Calculated properties

Compound, Symmetry, System, Theory, Remark, Result
cobalt monosilicide, P2_13, Nb_Co defect, r2SCAN + defect scattering theory, "not checked against measurements; only the initial slope, as a whole at.% may add far less; may not be converged with the cell's size; it's magnetic in only some functionals", residual resistivity in the dilute limit 1410 μΩ cm per at.%
post-abstraction complex for RhCl3 + H → RhCl2 + HCl (gas phase), -, S = 1/2, PBE0-D3(BJ)//ωB97X-D3(BJ), not checked against measurements; a ground state's spin is unsure, enthalpy at 298 K relative to the separated reactants -246.4 kJ/mol
Al(CH3CH(CH2)CH3)(N(CH3)2) adsorbed on Al-terminated Al3Ti(110), -, -, rev-vdW-DF2, -, net Bader charge on the adsorbate -0.47 e; work function change on adsorption (one adsorbate per 1.4 nm²) -0.44 eV; highest harmonic wavenumber of the adsorbate 2997 cm-1
adlayer of atomic Ni on Ni-terminated δ-Ni2Si(100) (axes b < a < c), -, slab area 1.05 × 10⁻¹⁴ cm² per cell, optB88-vdW//rev-vdW-DF2, not checked against measurements; lies above a mixture of thinner and denser layers in rev-vdW-DF2; the program warned about an electronic state, "mean formation energy per adsorbate (15.3 per nm², against Ni(s)) 0.27 eV"
"hydrogenated amorphous carbon (a-C:H, 36 at.% H, C96H54 cell)", -, "one HCl molecule, one cell's bottleneck, ring atoms: 27 C, center to nearest atom of undisturbed glass: 1.48 Å, shortest contact: H–C 1.45 Å", r2SCAN on r2SCAN+rVV10 geometries, "not checked against measurements; the glass is a bond-switching model; for the intact gas, which may also react with the glass", "barrier to permeation (highest point of the easiest path through the glass, relative to the free gas) 3.80 eV; barrier to diffusion (highest point of the easiest path through the glass, relative to the lowest site) 3.99 eV"
interfacial Cu in the Ir(111)/Ti-TiN(111) coincidence interface (Ti-terminated TiN), -, "1.02 nm² of interface per solute atom, surface cell ratio 16:13, relative rotation 13.9°, residual TiN strain 0.8% / 0.8%", r²SCAN, "not checked against measurements; an idealized interface, with no sites tried inside the TiN; the conductor would break within itself first", free-surface segregation energy from a substitutional site in bulk Ir (negative if bound) (solute on the Ir fracture surface) -0.45 eV
(115)[1-10] symmetric tilt grain boundary in C11b MoSi2, -, -, PBEsol + Landauer transport, "the same calculation in r2SCAN missed its lab check on pure metals' clean boundaries; sensitive to the cell, as the crystal has few channels", specific resistance 8.61 fΩ m²; mean electron reflection probability 57.0 %; Landauer conductance per area 0.06622 ×10¹⁵ S/m²
a-Si3N4 surface bearing 4.3 NH2 groups and 4.3 NH groups per nm², -, "reaction C5HF6O2* + H2 → Hhfac + H* at a full inhibitor layer of hexafluoroacetylacetone (enol) (bound by Hhfac + NH2* → C5HO2F6* + NH3; 1.7 per nm²), 1.16 nm² slab cell, gas phase at 10 Pa", transition-state theory on rev-vdW-DF2//r2SCAN+rVV10, r2SCAN+rVV10 missed its lab check on layers' densities and losses; its edge-sharing tetrahedra may be unusually reactive; one patch of a glass that a learned potential made; the slab has a lower form, Arrhenius activation energy of the reaction from the adsorbed state (250 °C) 1.93 eV; log10 of the rate constant of the reaction from the adsorbed state in s⁻¹ (250 °C) -9.7; log10 of the reverse rate constant in s⁻¹ (250 °C) -0.5; Arrhenius activation energy of desorption of the gaseous product (250 °C) 0.47 eV; log10 of the rate constant of desorption of the gaseous product in s⁻¹ (250 °C) 13.0; log10 of the reaction probability per collision (250 °C) -22.0
"F adsorbed on clean Al(100), coverage 25.1 nm⁻²", -, "removal of one surface atom as Al(g), periodic surface cell, 1.27 nm² in area", rev-vdW-DF2//r2SCAN+rVV10, "not checked against measurements; a rebuilt layer, which a real surface needn't reach; an upper bound", "removal energy (at the easiest site found, with any ligands taken from the surface) 3.99 eV"
one S atom filling a single Mo vacancy 4.1 Å beneath the Si-terminated (110) facet of Mo3Si, -, -, RPBE on rescaled rev-vdW-DF2 geometries, the same calculation in rev-vdW-DF2 missed its lab check on pure metals, "substitution energy (S taken from gaseous H2S minus H2, Mo returned to solid Mo) 2.18 eV"
SiGe, F-43m, "recoiling Ge atom, bonded to 4 Si, 144-atom cell at 0 K, kicked along [-0.08 -1 -0.75], 33° from pointing at a bonded neighbour, on a line that passes 0.6 Å from the Ge atom 3.9 Å ahead, one trajectory after a recoil of 17.2 eV", RPBE on r2SCAN geometries, not checked against measurements, energy stored in the relaxed damage 2.67 eV
monoclinic HfO2(001) with a bridging hydroxyl coverage of 7.6 OH/nm², -, "reaction O-H* + SiMe3(NMe2) → O-SiMe3* + HNMe2 (first ligand exchange), slab model with a 1.06 nm² lateral cell", ωB97M-V//r2SCAN+rVV10, r2SCAN+rVV10 missed its lab check on barriers, "activation barrier (from the adsorbed state) 0.67 eV; transition-state energy (relative to the separated reactants) -0.28 eV; reverse barrier (from the adsorbed products) 1.27 eV; overall barrier (largest rise from any state to a later one, desorption included) 0.67 eV"